Calculated properties

Compound; Symmetry; System; Theory; Semilocal ionization energy [eV]; χ (semilocal DFT) [eV]
delafossite copper scandium oxide; R-3m, rhombohedral; (01-12) facet; DFT (r2SCAN); 4.84; 2.35